| Formula | Space group | Method | Result |
|---|---|---|---|
| hexagonal Ta4GeC2P | P-6m2, #187 | r²SCAN | Ta 5d orbital occupancy per atom 3.9; occupied Ta 5d band center relative to the Fermi level -4.08 eV; Ge 4s orbital occupancy per atom 1.3; occupied Ge 4s band center relative to the Fermi level -9.33 eV; Ge 4p orbital occupancy per atom 2.9; occupied Ge 4p band center relative to the Fermi level -3.45 eV |
| BaZnBiAs | I4/mmm | r²SCAN+rVV10 | Bi 6p orbital occupancy per atom 3.7; occupied Bi 6p band center relative to the Fermi level -2.14 eV; As 4s orbital occupancy per atom 1.8; occupied As 4s band center relative to the Fermi level -11.22 eV; As 4p orbital occupancy per atom 4.7; occupied As 4p band center relative to the Fermi level -3.10 eV |